According to r2SCAN+rVV10, a surface Mo atom (bonded to 10 Mo, and to 2 Si of the adsorbate; 0.1 Å above the adsorbate-free surface's top heavy atom) beside intact adsorbed Si2H6 on adsorbate-free Mo (110) facet (θ = 0.89 nm⁻²) (remark: partly dissociated, with a bond stretched by over 18%; at best metastable, as a reacted form is lower) has a shortest bond length Mo-Mo of 2.70 Å, a longest bond length Mo-Mo of 3.18 Å, a shortest bond length Mo-Si (to the adsorbate) of 2.51 Å and a longest bond length Mo-Si (to the adsorbate) of 2.56 Å.